{"compound": "rock-salt cobalt monoxide", "method": "DFT-PBEsol", "remark": "doubtful", "net moment [μB/atom]": 1.33}
{"compound": "RhPd3", "space_group": "I4/mmm", "system": "(100) surface, 3.9 Å film", "method": "DFT-PBEsol", "net moment [μB/atom]": 0.00}
{"compound": "PtVS2Se2", "space_group": "#12", "system": "atomically thin sheet, 1L nanosheet", "method": "rVV10", "net moment [μB/atom]": 0.18}
{"compound": "Zn3Fe4", "system": "slab cut parallel to the (001) plane, slab thickness ca. 10 Å, Miller indices {100} referred to the underlying cubic lattice", "method": "DFT-r2SCAN", "net moment [μB/atom]": 1.42}
{"compound": "FeMnGe(100) slab", "space_group": "#62", "system": "12.8-Å-thick slab", "method": "vdW-DF-cx", "net moment [μB/atom]": 1.67}
{"compound": "VPd3", "space_group": "Pm-3m", "system": "(111) surface, 4.4 Å film", "method": "DFT-HSE06", "net moment [μB/atom]": 0.55}
{"compound": "CrNi5", "space_group": "P4/mmm", "system": "(101) surface, 9.5 Å film", "method": "r2SCAN+rVV10", "remark": "doubtful: the cells may be in different spin or electronic states, so their differences needn't come from the stated change", "net moment [μB/atom]": 0.62}
{"compound": "Fe3Co2Ni2", "space_group": "R3m", "method": "DFT (LDA)", "net moment [μB/atom]": 1.69}